Calculated properties

Ag$_{2}$Y$_{2}$Se$_{3}$S in Cm, No. 8 / r²SCAN0 (remark: doubtful: it includes the strain energy of another functional's geometry) / energy of mixing from YAgS2 and YAgSe2 in the C2/m structure: 2.525 meV/atom